Calculated properties

With rev-vdW-DF2, we obtain for the reaction TaH* → Ta* + H* on N-terminated ε-TaN(10-11) (remark: this method puts whole depositions too far uphill) a reaction energy (each species adsorbed separately) of 0.16 eV.